First-principles data

[BEEF-vdW] MoTaSe4 [P-6m2]: single-crystal elastic constant C33 = 13.44 GPa, single-crystal elastic constant C44 = 3.47 GPa, ν (Hill average) = 0.236
[PBEsol] tetragonal Mg5OTe4 [I-4m2]: single-crystal elastic constant C33 = 71.32 GPa, single-crystal elastic constant C44 = 10.33 GPa, ν (Hill average) = 0.351, vL (polycrystal) = 4.057 km s⁻¹, polycrystalline shear wave velocity = 1.944 km s⁻¹, Debye temperature ΘD from the average sound velocity = 217.4 K
[rVV10] trigonal Sn3S5Te [P31m]: single-crystal elastic constant C33 = 29.57 GPa, single-crystal elastic constant C44 = 9.15 GPa, ν (Hill average) = 0.278
[HSE06] LaTa2Ir2 [I4/mmm]: single-crystal elastic constant C33 = 208.0 GPa, single-crystal elastic constant C44 = 54.09 GPa, ν (Hill average) = 0.330, vL (polycrystal) = 4.223 km s⁻¹, polycrystalline shear wave velocity = 2.126 km s⁻¹, Debye temperature ΘD from the average sound velocity = 256.8 K
[rVV10] trigonal TaHf2S3Te3 [P3m1]: single-crystal elastic constant C33 = 46.17 GPa, single-crystal elastic constant C44 = 11.96 GPa, ν (Hill average) = 0.246
[PBEsol] rhombohedral SbAlF6 [R-3]: single-crystal elastic constant C33 = 58.81 GPa, single-crystal elastic constant C44 = 38.53 GPa, ν (Hill average) = 0.006, vL (polycrystal) = 3.439 km s⁻¹, polycrystalline shear wave velocity = 2.425 km s⁻¹, Debye temperature ΘD from the average sound velocity = 323.0 K
[GAM] tetragonal NiPtHfSi2 [I-4m2]: single-crystal elastic constant C33 = 361.3 GPa, single-crystal elastic constant C44 = 119.7 GPa, ν (Hill average) = 0.329
[PBEsol] Ta2TiV2N5 [P3m1]: single-crystal elastic constant C33 = 864.1 GPa, single-crystal elastic constant C44 = 215.6 GPa, ν (Hill average) = 0.216, vL (polycrystal) = 8.001 km s⁻¹, polycrystalline shear wave velocity = 4.816 km s⁻¹, Debye temperature ΘD from the average sound velocity = 747.4 K
[PBEsol] tetragonal W4Nb [I4/m]: single-crystal elastic constant C33 = 505.3 GPa, single-crystal elastic constant C44 = 124.9 GPa, ν (Hill average) = 0.298, vL (polycrystal) = 5.256 km s⁻¹, polycrystalline shear wave velocity = 2.819 km s⁻¹, Debye temperature ΘD from the average sound velocity = 372.0 K
[PBEsol] rhombohedral SrBaKRbBr6 [R3]: single-crystal elastic constant C33 = 17.20 GPa, single-crystal elastic constant C44 = 6.42 GPa, ν (Hill average) = 0.363, vL (polycrystal) = 2.619 km s⁻¹, polycrystalline shear wave velocity = 1.215 km s⁻¹, Debye temperature ΘD from the average sound velocity = 118.8 K
[PBEsol] hexagonal In2RuMg6 [P-62m]: single-crystal elastic constant C33 = 61.99 GPa, single-crystal elastic constant C44 = 20.36 GPa, ν (Hill average) = 0.297, vL (polycrystal) = 4.314 km s⁻¹, polycrystalline shear wave velocity = 2.319 km s⁻¹, Debye temperature ΘD from the average sound velocity = 281.1 K
[PBEsol] tetragonal Ga3Y6Ca2Si [I4mm]: single-crystal elastic constant C33 = 57.16 GPa, single-crystal elastic constant C44 = 30.60 GPa, ν (Hill average) = 0.278, vL (polycrystal) = 4.077 km s⁻¹, polycrystalline shear wave velocity = 2.260 km s⁻¹, Debye temperature ΘD from the average sound velocity = 252.0 K
[PBEsol] trigonal V2ZrBaO8 [P-3m1]: single-crystal elastic constant C33 = 100.5 GPa, single-crystal elastic constant C44 = 24.17 GPa, ν (Hill average) = 0.330, vL (polycrystal) = 5.222 km s⁻¹, polycrystalline shear wave velocity = 2.632 km s⁻¹, Debye temperature ΘD from the average sound velocity = 345.3 K
[PBEsol] tetragonal PdRuYSi2 [I-4m2]: single-crystal elastic constant C33 = 273.5 GPa, single-crystal elastic constant C44 = 91.27 GPa, direction-averaged Drude plasma frequency = 4.168 eV, in-plane Drude plasma frequency = 3.630 eV, intraband plasma frequency ωp (E ∥ c) = 5.076 eV, ρ0λ averaged over transport directions = 15.26 10⁻¹⁶ Ω m²
[PBEsol] Sr2TeCl2 [P-3m1]: single-crystal elastic constant C33 = 50.09 GPa, single-crystal elastic constant C44 = 25.09 GPa, ν (Hill average) = 0.297, vL (polycrystal) = 3.859 km s⁻¹, polycrystalline shear wave velocity = 2.073 km s⁻¹, Debye temperature ΘD from the average sound velocity = 219.3 K
[PBEsol0] CsRb2I3 [P-3m1]: single-crystal elastic constant C33 = 14.62 GPa, single-crystal elastic constant C44 = 8.97 GPa, ν (Hill average) = 0.296, vL (polycrystal) = 2.184 km s⁻¹, polycrystalline shear wave velocity = 1.176 km s⁻¹, Debye temperature ΘD from the average sound velocity = 105.4 K
[PBEsol] tetragonal GaCuMo4 [I422]: single-crystal elastic constant C33 = 359.0 GPa, single-crystal elastic constant C44 = 95.23 GPa, direction-averaged Drude plasma frequency = 2.560 eV, in-plane Drude plasma frequency = 2.380 eV, intraband plasma frequency ωp (E ∥ c) = 2.886 eV, ρ0λ averaged over transport directions = 23.71 10⁻¹⁶ Ω m²
[PBEsol] trigonal Ga3Co2 [P-3m1]: single-crystal elastic constant C33 = 331.5 GPa, single-crystal elastic constant C44 = 66.26 GPa, ν (Hill average) = 0.293, vL (polycrystal) = 5.606 km s⁻¹, polycrystalline shear wave velocity = 3.034 km s⁻¹, Debye temperature ΘD from the average sound velocity = 425.8 K
[PBEsol] hexagonal NbTi5 [P6/mmm]: single-crystal elastic constant C33 = 260.2 GPa, single-crystal elastic constant C44 = 36.76 GPa, Γ-point frequency of the computational cell's topmost phonon branch = 286.3 cm⁻¹, ν (Hill average) = 0.352, vL (polycrystal) = 5.811 km s⁻¹, polycrystalline shear wave velocity = 2.775 km s⁻¹
[PBEsol] tetragonal ZnCdSi2Sb4 [I-4]: single-crystal elastic constant C33 = 76.34 GPa, single-crystal elastic constant C44 = 36.48 GPa, Γ-point frequency of the computational cell's topmost phonon branch = 336.1 cm⁻¹, ν (Hill average) = 0.280, vL (polycrystal) = 4.146 km s⁻¹, polycrystalline shear wave velocity = 2.292 km s⁻¹
[PBEsol] Nb2W2VC5 [P3m1]: single-crystal elastic constant C33 = 814.1 GPa, single-crystal elastic constant C44 = 110.1 GPa, ν (Hill average) = 0.288, vL (polycrystal) = 7.213 km s⁻¹, polycrystalline shear wave velocity = 3.936 km s⁻¹, Debye temperature ΘD from the average sound velocity = 597.8 K
[PBEsol] TiTa2Nb3N6 [P3m1]: single-crystal elastic constant C33 = 814.3 GPa, single-crystal elastic constant C44 = 204.3 GPa, ν (Hill average) = 0.230, vL (polycrystal) = 7.829 km s⁻¹, polycrystalline shear wave velocity = 4.634 km s⁻¹, Debye temperature ΘD from the average sound velocity = 698.6 K
[HSE06] tetragonal CuRhCa2N [P4/mmm]: single-crystal elastic constant C33 = 333.6 GPa, single-crystal elastic constant C44 = 30.29 GPa, ν (Hill average) = 0.266, vL (polycrystal) = 5.455 km s⁻¹, polycrystalline shear wave velocity = 3.079 km s⁻¹, Debye temperature ΘD from the average sound velocity = 383.9 K
[PBEsol] tetragonal SnTiTe [P4/nmm]: single-crystal elastic constant C33 = 193.7 GPa, single-crystal elastic constant C44 = 51.30 GPa, direction-averaged Drude plasma frequency = 1.945 eV, in-plane Drude plasma frequency = 2.324 eV, intraband plasma frequency ωp (E ∥ c) = 0.738 eV, ρ0λ averaged over transport directions = 42.86 10⁻¹⁶ Ω m²